Simulation summary

Within r2SCAN+rVV10, a polar Pca2_1 Hf0.5Zr0.5O2(001) slab between the Ti faces of two TiN(111) electrodes shorted together (8 cation planes thick, ordered alloy, rock-salt TiN strained to fit the film, abrupt single-domain model, polarization counted from cubic fluorite, with W in place of the metal of the electrode's first plane at its top interface, polarized away from the top interface, planes counted from the interface that the polarization points away from) (remark: not checked against measurements; the film became distorted at an interface) is found to have a LDOS at E_F (cation plane 1) of 0.12 per eV per cation, a LDOS at E_F (cation plane 2) of 0.0086 per eV per cation, a LDOS at E_F (cation plane 3) of 0.00057 per eV per cation, a LDOS at E_F (cation plane 4) of 0.00012 per eV per cation, a LDOS at E_F (cation plane 5) of 0.00069 per eV per cation and a LDOS at E_F (cation plane 6) of 0.010 per eV per cation.
Within r2SCAN+rVV10, a shorted FeCAP made of (001)-oriented Pca21 HfO2 and Mo(110) electrodes (8 cation planes thick, bcc Mo strained to fit the film, abrupt single-domain model, polarization counted from cubic fluorite, with 1 O added for each outermost cation at its top interface, polarized toward the top interface, planes counted from the interface that the polarization points away from) (remark: not checked against measurements) is found to have a LDOS at E_F (cation plane 1) of 0.099 per eV per cation, a LDOS at E_F (cation plane 2) of 0.0046 per eV per cation, a LDOS at E_F (cation plane 3) of 0.00028 per eV per cation, a LDOS at E_F (cation plane 4) of 2e-05 per eV per cation, a LDOS at E_F (cation plane 5) of 1.5e-05 per eV per cation and a LDOS at E_F (cation plane 6) of 0.00023 per eV per cation.
a wurtzite Al0.67Sc0.33N(0001) capacitor with Ru(0001) electrodes under short-circuit boundary conditions (8 cation planes thick, ordered alloy with zigzag chains of the rarer cation, hcp Ru strained to fit the film, abrupt single-domain model, with 1/3 N added for each outermost cation at its top interface, polarized away from the top interface, planes counted from the interface that the polarization points away from) was studied in r2SCAN+rVV10 (remark: not checked against measurements), where its LDOS at E_F (cation plane 1) equals 0.020 per eV per cation, its LDOS at E_F (cation plane 2) equals 0.0036 per eV per cation, its LDOS at E_F (cation plane 3) equals 0.00033 per eV per cation, its LDOS at E_F (cation plane 4) equals 0.00013 per eV per cation, its LDOS at E_F (cation plane 5) equals 0.00040 per eV per cation and its LDOS at E_F (cation plane 6) equals 0.0015 per eV per cation.
a slab of Pca2_1 Hf0.5Zr0.5O2(001) in contact on both sides with the Si face of short-circuited CoSi2(001) electrodes (8 cation planes thick, ordered alloy, fluorite-type CoSi2 strained to fit the film, abrupt single-domain model, polarization counted from cubic fluorite, with 1/2 H added for each outermost cation at its top interface, polarized toward the top interface, planes counted from the interface that the polarization points away from) was studied in r2SCAN+rVV10 (remark: not checked against measurements; the electrode is strained by up to 5.1%), where its LDOS at E_F (cation plane 1) equals 0.065 per eV per cation, its LDOS at E_F (cation plane 2) equals 0.0071 per eV per cation, its LDOS at E_F (cation plane 3) equals 0.00026 per eV per cation, its LDOS at E_F (cation plane 4) equals 2.1e-05 per eV per cation, its LDOS at E_F (cation plane 5) equals 5.1e-05 per eV per cation and its LDOS at E_F (cation plane 6) equals 0.00041 per eV per cation.
a shorted capacitor of tetragonal (P42/nmc) HfO2 (100) between RuAl(110) electrodes (8 cation planes thick, clamped to the polar phase's lattice, pseudocubic indices, fourfold axis in the plane along the polar phase's long axis, CsCl-type RuAl strained to fit the film, abrupt single-domain model, planes counted from an interface, mean of both sides) was studied in r2SCAN+rVV10 (remark: not checked against measurements; the film's middle turned polar), where its LDOS at E_F (cation plane 1) equals 0.101 per eV per cation, its LDOS at E_F (cation plane 2) equals 0.00585 per eV per cation, its LDOS at E_F (cation plane 3) equals 0.00051 per eV per cation and its LDOS at E_F (cation plane 4) equals 3.65e-05 per eV per cation.
Within r2SCAN+rVV10, a shorted capacitor of polar (Pca21) Hf0.5Zr0.5O2 (001) between Pd(110) electrodes (8 cation planes thick, ordered alloy, fcc Pd strained to fit the film, abrupt single-domain model, polarization counted from cubic fluorite, planes counted from the interface that the polarization points away from) (remark: not checked against measurements; an electrode reconstructed) is found to have a LDOS at E_F (cation plane 1) of 0.031 per eV per cation, a LDOS at E_F (cation plane 2) of 0.0023 per eV per cation, a LDOS at E_F (cation plane 3) of 0.00015 per eV per cation, a LDOS at E_F (cation plane 4) of 1.3e-05 per eV per cation, a LDOS at E_F (cation plane 5) of 2.8e-05 per eV per cation and a LDOS at E_F (cation plane 6) of 0.00037 per eV per cation.
Within r2SCAN+rVV10, a shorted capacitor of tetragonal (P4mm) PbZr0.5Ti0.5O3 (001) between Pd(001) electrodes (17 cation planes thick, ending in (Zr,Ti)O2, ordered alloy, fcc Pd strained to fit the film, abrupt single-domain model, planes counted from the interface that the polarization points away from) (remark: not checked against measurements) is found to have a LDOS at E_F (cation plane 1) of 0.046 per eV per cation, a LDOS at E_F (cation plane 2) of 0.0052 per eV per cation, a LDOS at E_F (cation plane 3) of 0.0010 per eV per cation, a LDOS at E_F (cation plane 4) of 0.00021 per eV per cation, a LDOS at E_F (cation plane 5) of 2.3e-05 per eV per cation and a LDOS at E_F (cation plane 6) of 1.4e-05 per eV per cation.
a metal–ferroelectric–metal stack (P4mm PbZr0.5Ti0.5O3 (001) film, TiN (001) electrodes, short-circuited) (16 cation planes thick, ending in (Zr,Ti)O2 below and PbO above, ordered alloy, rock-salt TiN strained to fit the film, abrupt single-domain model, polarized toward the top interface, planes counted from the interface that the polarization points away from) was studied in r2SCAN+rVV10 (remark: not checked against measurements; the electrode is strained by up to 5.5%), where its LDOS at E_F (cation plane 1) equals 0.047 per eV per cation, its LDOS at E_F (cation plane 2) equals 0.0017 per eV per cation, its LDOS at E_F (cation plane 3) equals 0.00055 per eV per cation, its LDOS at E_F (cation plane 4) equals 7.1e-05 per eV per cation, its LDOS at E_F (cation plane 5) equals 3e-05 per eV per cation and its LDOS at E_F (cation plane 6) equals 5.7e-06 per eV per cation.